1. an isolated pair of neutral Ca atoms, lowest electronic state found, classical scattering by the repulsive part of the potential, by centre-of-mass energy: scalar-relativistic LDA (remark: not checked against measurements) momentum-transfer cross section at 100 eV 3.57 Å², momentum-transfer cross section at 300 eV 1.99 Å², momentum-transfer cross section at 1000 eV 0.953 Å², momentum-transfer cross section at 3000 eV 0.425 Å²
2. B2 LaMg (Pm-3m, No. 221), r2SCAN-relaxed structure: LAK average carrier speed at the Fermi level 4.23 ×10⁵ m/s
3. wurtzite GaN, (0001) film at +1% biaxial strain, uniform polarization reversal through the layered hexagonal structure: r2SCAN (remark: not checked against measurements) polarisation switching barrier 530.5 meV per formula unit
4. gaseous Ta(NtBu)(NEtMe)2, name: (tert-butylimido)bis(ethylmethylamido)tantalum: B2GP-PLYP-D3(BJ)//ωB97X-D3(BJ) (remark: not checked against measurements) vertical IP 6.13 eV, adiabatic IP (cation undergoes rearrangement) 5.41 eV, vertical electron affinity 0.43 eV, adiabatic EA 0.54 eV, vertical photodetachment energy of the anion 0.56 eV
5. aqueous-phase [Ca(OH)2(H2O)6], distorted dodecahedral, singlet: B3LYP-D4/C-PCM with no outer waters Ca–O(hydroxide) bond distance 2.390 Å, shortest calcium–water bond length 2.427 Å, longest Ca–water bond distance 2.595 Å
6. hexagonal Hf2PbC (P63/mmc, No. 194): RPBE (remark: not checked against measurements) combined area of the spin-up and spin-down Fermi surfaces 22.5 Å⁻², average carrier speed at the Fermi level 7.11 ×10⁵ m/s, electronic density of states at the Fermi energy, N(EF) 0.407 states/(eV atom)
7. bare Ru(0001), surface Ru atom (bonded to H and 9 Ru; level with the adsorbate-free surface's top heavy atom; one of 3 alike) beside the adsorbed product of the step H2O → OH* + H* (H2O dissociates at a bond to H), coverage 0.99 per nm²: r²SCAN on r²SCAN+rVV10 geometries (remark: the product may have lower forms) Q_Bader of Ru (ground state) 0.02 e, atoms-in-molecules (AIM) charge on Ru with the core vacancy present and its charge counted -0.26 e, spread of the Ru 3d5/2 initial-state shifts across like atoms (highest minus lowest) 0.09 eV
8. amorphous phase of In-Ga-Zn-O with 1:2:1 cation stoichiometry, O atom (bonded to 1 In, 1 Ga and 1 Zn; 3.82 Å from the defect) at interstitial H (charge +1; as a hydroxyl; nearest metals Zn at 2.3 Å, Ga at 2.5 Å, In at 2.7 Å, Zn at 2.8 Å and Ga at 3.0 Å): LAK on r²SCAN geometries (remark: such values missed their lab check; a learned potential made the glass; includes a lasting rearrangement of the glass) ¹⁷O NMR quadrupolar coupling parameter C_Q 4.68 MHz
9. SiF2 on a C54 TiSi2(131) surface terminated by both Si and Ti atoms (indexed with a < b < c): rev-vdW-DF2 (remark: this method missed its lab check on binding energies) harmonic Gibbs free energy of adsorption at 10 Pa and 200 °C -1.18 eV, harmonic Gibbs free energy of adsorption at 10 Pa and 300 °C -0.92 eV, harmonic Gibbs free energy of adsorption at 10 Pa and 400 °C -0.66 eV
10. an extra Al atom in amorphous ZnSnO3, charge +3, mean over cells: r2SCAN (remark: a learned potential made the glass) QTAIM charge of Al at the start of migration 2.58 e, net magnetic moment (spin) before the hop 0 μB, nearest-neighbor distance of Al in the initial state of migration 1.78 Å, strain energy of the glass in the initial state of migration 5.44 eV
11. hcp Co, substitutional niobium impurity: PBEsol (remark: the same calculation in RPBE missed its lab check) lowest principal value of the force dipole tensor (positive when it dilates the crystal) 8.1 eV, middle principal value of the elastic dipole tensor Pij (positive = expands the crystal) 8.4 eV, maximum eigenvalue of the elastic dipole tensor Pij (positive = expansive) 8.4 eV
12. gas-phase dissociative ionization e⁻ + CF3C≡CH → CF3CC + H⁺ + 2 e⁻, parent molecule: 3,3,3-trifluoropropyne: PBE0-D3(BJ)//ωB97X-D3(BJ) 0 K thermochemical limit for the reaction 19.33 eV
13. freestanding HfO2 membrane with (001) faces and 6 cation layers, derived from the polar oIII polymorph (Pca2_1), polar axis along c, uptake of 1 NH3 per face per 26 Å² cell, face polarity as cut: PBEsol on r²SCAN+rVV10 geometries (remark: not checked against measurements; the film left that phase as it relaxed, and what it became depends on the search; sensitive to the arrangement of H) E_vac at the face with positive polarisation charge referenced to E_vac at the face with negative polarisation charge 0.00 eV
14. the gas-phase reaction SbH → Sb + H: a collision-limit estimate on r²SCAN-D4//PBE0-D3(BJ) (remark: not checked against measurements) upper bound on log10(k∞/s⁻¹) at 200 °C -12.4, upper bound on log10(k∞/s⁻¹) at 300 °C -7.6, upper bound on log10(k∞/s⁻¹) at 400 °C -4.3
15. *CH4 → *CH3 + *H on the Co/Si-terminated CoSi(100) facet: harmonic transition-state theory on RPBE//rev-vdW-DF2 (remark: the reactant is unbound in this method, so this means little) lg(k_fwd/s⁻¹) at 200 °C 3.7, lg(k_fwd/s⁻¹) at 300 °C 5.0, lg(k_fwd/s⁻¹) at 400 °C 5.9
16. the gas-phase ion-pair formation e⁻ + HfBr2 → HfBr⁺ + Br⁻ + e⁻: B2GP-PLYP-D3(BJ)//ωB97X-D3(BJ) (remark: not checked against measurements) 0 K thermochemical limit for the reaction 8.29 eV